{"formula": "CaMg2Cl6", "case": "ultrathin sheet", "xc": "DFT-r2SCAN", "ionization energy [eV]": 8.61}
{"formula": "BiSbI6", "case": "sheet, -2% uniaxial strain along a shortest lattice vector", "xc": "DFT-r2SCAN", "ionization energy [eV]": 6.53}
{"formula": "ordered SnS0.5Se0.5", "case": "ultrathin sheet", "xc": "rev-vdW-DF2", "ionization energy [eV]": 4.56}
{"formula": "SnPtSe4", "case": "sheet, +1.5% biaxial strain in its plane", "xc": "DFT-PBE", "ionization energy [eV]": 5.60}